DFT results

Calculations on ordered Hf0.6Zr0.4S2 (space group #12) with rev-vdW-DF2 yield an average volume per atom of 22 Å³/atom. With DFT-LDA, we obtain for alpha-cristobalite SiO2(001) (d_slab = 8.7 Å) a valence band maximum below the vacuum level of 8.4 eV. Experimentally, SiO2 (amorphous) has an ionisation energy of 9.4 eV. With PET-OMat-S (machine-learned potential), we obtain for AuAgIn(110) (space group #216) (d_slab = 4.5 Å) a surface formation energy of 0.6 J m⁻². Calculations on Ni6CuAu5 (space group Pmm2) with DFT-LDA (remark: doubtful: it includes the strain energy of another functional's geometry) yield an enthalpy of formation of 0.3 eV/atom. With DFT-LDA, we obtain for a sheet of Sb2S3 (space group R-3m) (2 layers) an E_vac − E_CBM of 5.5 eV. With DFT (r2SCAN), we obtain for ordered Ga0.8Al0.2P0.2As0.8(100) (space group #44) (d_slab = 8.0 Å) (remark: doubtful: the k-points may have missed a band edge, or a crossing of bands) a calculated energy gap of 1.4 eV. With DFT (PBEsol), we obtain for InGaAlAs3(100) (space group #44) (d_slab = 6.2 Å) (remark: doubtful: the gap is so narrow that the bands may be crossed or inverted) a calculated lowest direct band-gap energy E_dir of 0.698 eV. With DFT (PBEsol), we obtain for a neutral P antisite on the In site in ordered InP0.5As0.5 (space group #122) (32-site supercell) a mean outward relaxation of the nearest neighbours around the defect of -0.154 Å and a max. displacement of host atoms of 0.197 Å. With BLYP, we obtain for pyrite-type PdSe2 an electronic density of states near the Fermi level (within about 0.4 eV) of 0.565 states/eV per atom. Calculations on FeAs4(001) (space group #15) (d_slab = 8.9 Å) with LDA+U (remark: doubtful: it includes the strain energy of another functional's geometry) yield a surface formation energy of 1.1 J m⁻². With r2SCAN+rVV10, we obtain for Au on the Pd site in Fe2PtPd (space group #65) (doped with 25% gold) an electronic density of states near the Fermi level (within about 0.4 eV) of 0.563 states/eV per atom, a spin polarization near the Fermi level of -54.50 %, a total spin moment ms of the cell of 27.52 μB and a largest atomic spin magnetic moment of 3.171 μB. With WC, we obtain for a (010) thin film of ordered Sn0.5Ge0.25Si0.25 (about 8 Å thick, orientation given in the ordered crystal's axes, with lead in place of the outermost germanium) an electronic density of states near the Fermi level (within about 0.2 eV) of 0.463 states/eV per atom. With MS2, we obtain for sphalerite-type CdSe(110) (d_slab = 6.6 Å) a calculated lowest direct band-gap energy E_dir of 1.748 eV. In experiments on bulk CdSe (sphalerite, F-43m), the band gap is 1.7 eV (300 K, direct). Calculations on In2AlBP4 (space group Cm) with PET-MAD-S 1.6+D3(BJ) (machine-learned potential) yield an enthalpy of formation of -0.2 eV/atom. With vdW-DF2, we obtain for RuCuAl4 (space group #166) a calculated energy gap of 0.0 eV. With hybrid DFT (HSE06), we obtain for C on the N site (site 3 of 4) in ordered In0.75Al0.25N (space group #156) (doped with 25% carbon) a calculated E_gap (HOMO-LUMO) of 0.000 eV. Calculations on Fe on the Ni site in PdNiSi (space group #157) (on 1 of 9 sublattice sites) with DFT (PBE) yield an electronic density of states near the Fermi level (within about 0.4 eV) of 0.359 states/eV per atom, a spin polarization near the Fermi level of -20.03 %, a total spin moment ms of the cell of 1.701 μB and a largest atomic spin magnetic moment of 1.503 μB. Calculations on CrFeTe2(11-20) (space group #164) (d_slab = 6.0 Å) with DFT (PBEsol) yield a surface formation energy of 0.9 J m⁻². With DFT (PBEsol), we obtain for Cl on the C site in Zr2CN (space group #123) (on 1 of 8 sublattice sites) a substitution energy of 1.3 eV. With DFT (PBE), we obtain for Ta3CN2 (space group #187) an electronic density of states near the Fermi level (within about 0.4 eV) of 0.401 states/eV per atom. With MEAM (force field), we obtain for a neutral native Pd interstitial in fcc Pd (27-atom host supercell, chemical potentials taken from the elemental phases) an energy of formation of 7.1 eV. Calculations on HfTaC2 (space group #166) with optB88-vdW yield an electronic density of states near the Fermi level (within about 0.2 eV) of 0.279 states/eV per atom and a mean magnitude of the group velocity on the Fermi surface of 7.455 10⁵ m/s. With DFT (r2SCAN), we obtain for ordered GeS0.25Se0.75 (space group #26) (remark: doubtful: it includes the strain energy of another functional's geometry) an enthalpy of formation of -0.2 eV/atom. Calculations on neutral N in an interstitial position in Be5Sc (space group #191) (36-site supercell) with DFT-LDA yield an electronic density of states near the Fermi level (within about 0.4 eV) of 0.245 states/eV per atom.